Computed values

[r2SCAN] Tl4C2SeS5 (space group C2): lattice constant a = 11.04 Å, lattice constant b = 6.828 Å, lattice constant c = 9.412 Å, density = 5.739 g/cm³, mean distance to the nearest neighbour = 2.191 Å, β of the conventional cell = 118.2 °
[LAK] Sr2MnNbO6 (space group Fm-3m, no. 225), started as Fm-3m: density of states within about 0.2 eV of the Fermi level = 0.160 states/eV per atom, spin polarisation near the Fermi level = 100 %, largest spin moment on one atom = 3.740 μB
[AM05] Fe4PtPd (space group F-43m), spins tetrahedral: density of states within about 0.2 eV of the Fermi level = 1.194 states/eV per atom, largest spin moment on one atom = 2.018 μB, energy relative to the parallel start = 181.8 meV per Fe atom
[HSE06] LaCuCdAs2 (space group P3m1): lowest optical phonon at the zone centre (negative if imaginary) = 59.28 cm⁻¹
[LAK] V3Cu (space group Pm-3m, no. 221), on the lattice of V3Au: density of states within about 0.2 eV of the Fermi level = 1.675 states/eV per atom, mean Fermi velocity = 2.080 10⁵ m/s
[r2SCAN] Ag2CaSiS4 (space group Pmn2_1, no. 31), +3% biaxial strain in the (001) plane: longest distance from S to its first shell of neighbours = 2.164 Å, strain normal to the (001) plane = -3.938 %
[sX-LDA] rubidium(I) oxide (space group Fm-3m, no. 225), on the lattice of K2O: calculated smallest direct gap = 3.630 eV
[PBEsol] Au2CuTiTe4 (space group I-42m, no. 121): density of states within about 0.2 eV of the Fermi level = 0.702 states/eV per atom, elastic constant C11 = 65.19 GPa, elastic constant C12 = 66.83 GPa, elastic constant C13 = 57.99 GPa, elastic constant C33 = 66.40 GPa, elastic constant C44 = -3.80 GPa